Calculated properties

DFT (PBEsol) predicts that the band of the O-H stretch of weakly hydrogen-bonded OH bonded to Si (one mode per cell) at the reacting site after the step O-H* + SiMe2(NMe2)2 → O-SiMe2(NMe2)* + HNMe2 on alpha-cristobalite SiO2 (101) surface carrying 4.9 × 10¹⁴ single silanols/cm² (1.6 nm² supercell) (remark: not checked against measurements; the product may have lower forms) has an IIR per cell (E ⊥ surface) of 4.2 km/mol.

DFT (PBEsol) gives the band of the rock of GeH3 bonded to Ge (4 modes per cell) at the reacting site after the step Ge2H6(g) → GeH3* + GeH3* (at the two atoms of one dimer (bare Ge and bare Ge)) on Si(001)-(2×1) slab with the remaining surface sites passivated by hydrogen (2.4 nm² supercell) (remark: not checked against measurements; the product may have lower forms; rough, from few k-points) an absolute IR intensity A per cell (E ∥ surface, both directions summed) of 21 km/mol.